Calculated properties

[transition-state theory on PBEsol with r²SCAN+rVV10's prefactor] individual cobalt atom adsorbed on the (100) surface of copper under an equibiaxial compressive strain of 1.5% (remark: not checked against measurements): adatom hop rate per path along the easy diffusion direction at 25 °C = 2.4 s⁻¹, adatom hop rate per path along the easy diffusion direction at 100 °C = 680 s⁻¹, adatom hop rate per path along the easy diffusion direction at 250 °C = 420000 s⁻¹, adatom hop rate per path along the easy diffusion direction at 400 °C = 1.5e+07 s⁻¹
[transition-state theory on r²SCAN+rVV10] individual iridium atom adsorbed on the (110) surface of tungsten under an equibiaxial compressive strain of 3% (remark: not checked against measurements): adatom hop rate per path along the easy diffusion direction at 25 °C = 2.8e-05 s⁻¹, adatom hop rate per path along the easy diffusion direction at 100 °C = 0.062 s⁻¹, adatom hop rate per path along the easy diffusion direction at 250 °C = 410 s⁻¹, adatom hop rate per path along the easy diffusion direction at 400 °C = 54000 s⁻¹
[transition-state theory on PBEsol with r²SCAN+rVV10's prefactor] single W adatom on a 1-ML pseudomorphic Au overlayer on Ru(0001) (remark: not checked against measurements; the adatom is metastable, as it's lower once it enters or rearranges the surface; functionals disagree on its spin; the added element's arrangement is assumed; only a scale, as the barrier is under 3 kT): adatom hop rate per path along the easy diffusion direction at 400 °C = 1.9e+11 s⁻¹
[transition-state theory on RPBE with r²SCAN+rVV10's prefactor] single Mo adatom on Mo(110) with 25% of the surface-layer atoms replaced by Ta (remark: not checked against measurements; the added element's arrangement is assumed): adatom hop rate per path along the easy diffusion direction at 25 °C = 2.3e-06 s⁻¹, adatom hop rate per path along the easy diffusion direction at 100 °C = 0.0095 s⁻¹, adatom hop rate per path along the easy diffusion direction at 250 °C = 130 s⁻¹, adatom hop rate per path along the easy diffusion direction at 400 °C = 24000 s⁻¹